Compound  Symmetry  Functional  Result
TaNb2Mo5  I4/mmm  r2SCAN meta-GGA  Ta 5d partial density of states at the Fermi level per eV per Ta atom 0.33; Nb 4d partial density of states at the Fermi level per eV per Nb atom 0.34; Mo 4d partial density of states at the Fermi level per eV per Mo atom 0.48
V3NiAu  I4mm  r2SCAN meta-GGA  V 3d partial density of states at the Fermi level per eV per V atom 0.92; Ni 3d partial density of states at the Fermi level per eV per Ni atom 0.57; Au 5d partial density of states at the Fermi level per eV per Au atom 0.11
Hf3Ti3Al2  Pmmm  r2SCAN meta-GGA  Hf 5d partial density of states at the Fermi level per eV per Hf atom 0.83; Ti 3d partial density of states at the Fermi level per eV per Ti atom 1.09; Al 3p partial density of states at the Fermi level per eV per Al atom 0.21
La2YCo2B2N3  I4/mmm  r2SCAN meta-GGA  La 5d partial density of states at the Fermi level per eV per La atom 0.25; La 4f partial density of states at the Fermi level per eV per La atom 0.033; Y 4d partial density of states at the Fermi level per eV per Y atom 0.12; Co 3d partial density of states at the Fermi level per eV per Co atom 0.45; B 2p partial density of states at the Fermi level per eV per B atom 0.24; N 2p partial density of states at the Fermi level per eV per N atom 0.050